Computed values

compound, space group, case, functional, remark, result
rhombohedral YLi2RbCl6, No. 148, at 6 GPa, BLYP, -, ⟨ε_∞⟩ 2.853; zero-frequency electronic refractive index (directional average) 1.689; double refraction (n_e − n_o) -0.082
rhombohedral Sc3AlO6, No. 146, -, HLE16, -, ⟨ε_∞⟩ 4.273; zero-frequency electronic refractive index (directional average) 2.067; double refraction (n_e − n_o) -0.079
rock-salt calcium monotelluride, -, -, r2SCAN meta-GGA, -, ⟨ε_∞⟩ 5.881; zero-frequency electronic refractive index (directional average) 2.425; double refraction (n_e − n_o) 0.000
orthorhombic Li3Cl2At, No. 44, -2.4% equibiaxial strain in (001), r2SCAN+D3(BJ), -, ⟨ε_∞⟩ 2.911; zero-frequency electronic refractive index (directional average) 1.706
tetragonal Ga2InSc2N5, No. 107, -, DFT (PBEsol), doubtful, ⟨ε_∞⟩ 10.69; zero-frequency electronic refractive index (directional average) 3.269
monoclinic Pb2HgICl3, No. 8, -, DFT (PBEsol), -, ⟨ε_∞⟩ 5.026; zero-frequency electronic refractive index (directional average) 2.242
rhombohedral Ba3SiS4O, No. 160, -, r2SCAN meta-GGA, -, ⟨ε_∞⟩ 4.181; zero-frequency electronic refractive index (directional average) 2.045; double refraction (n_e − n_o) -0.142
Sc4GeO8, C2/m, -, r2SCAN+D3(BJ), -, ⟨ε_∞⟩ 4.079; zero-frequency electronic refractive index (directional average) 2.020
cubic Ba2AlTaO6 (barium aluminum tantalate), No. 225, -, AK13, -, ⟨ε_∞⟩ 4.215; zero-frequency electronic refractive index (directional average) 2.053; double refraction (n_e − n_o) 0.000
K2PdH2, I4/mmm, -, DFT (PBEsol), doubtful, ⟨ε_∞⟩ 6.218; zero-frequency electronic refractive index (directional average) 2.494
NbIrPb, F-43m, -, DFT (PBEsol), doubtful, ⟨ε_∞⟩ 24.23; zero-frequency electronic refractive index (directional average) 4.923
monoclinic TiTl2Br6, No. 12, -, DFT (PBEsol), -, ⟨ε_∞⟩ 6.010; zero-frequency electronic refractive index (directional average) 2.451